DFT results

HfV2 (I41/amd) / DFT (r2SCAN) / density 9.26 g/cm³ / energy relative to competing phases 29 meV atom⁻¹ / E_coh 5.21 eV per atom / DOS at the Fermi level 1.24 per eV per atom; vs measured: HfV2 (Laves C15, Fd-3m): density 9.3 g/cm³
Ca3 Cl2 Cu2 O4 (I4/mmm, no. 139) / r²SCAN+rVV10 / E_form -2.29 eV per atom
CsAuS (Cmcm) / DD-r²SCANH with spin-orbit coupling / DD-r²SCANH E_g(min. direct) − E_g(fundamental) 0.21 eV
RbIO4 (I41/a) / DFT-PBE / density 3.69 g/cm³ / energy relative to competing phases 91 meV atom⁻¹ / E_coh 3.11 eV per atom; vs measured: density 3.918 g/cm³ (tetragonal, given as specific gravity)
thorium nitride chloride (P4/nmm, no. 129) / r²SCAN+rVV10 / density 8.10 g/cm³ / energy relative to competing phases -327 meV atom⁻¹ / E_coh 6.67 eV per atom
Bi1 La3 (Pm3̄m, no. 221) / DFT-PBE / density 7.93 g/cm³ / energy relative to competing phases 45 meV atom⁻¹ / E_coh 4.33 eV per atom / DOS at the Fermi level 1.34 per eV per atom
Ba2ScUO6 (Fm-3m) / r²SCAN+U (remark: the magnetic order is undecided) / net magnetic moment μ 0.00 μ_B/atom
V5O11 (C2/m) / DFT (r2SCAN) / cell volume per atom 12.3 Å^3/atom
Mn1 O5 P1 V1 (C2/c, no. 15) / r²SCAN+U / largest local moment 4.21 Bohr magnetons / J_s 0.00 T / min(E_non-FM) − E_FM -50 meV per magnetic atom
Cr3 F12 Li2 Na2 (P4₂/n, no. 86) / r²SCAN+U (remark: the magnetic order is undecided) / largest local moment 3.13 Bohr magnetons / J_s 0.55 T / min(E_non-FM) − E_FM 0.0 meV per magnetic atom
Au4 Ba3 F2 Se4 (Fmmm, no. 69) / hybrid DFT (HSE06) / computed electronic band gap 1.75 eV
Li3FeO4 (Pmn21) / DFT-PBE / net magnetic moment μ 0.00 μ_B/atom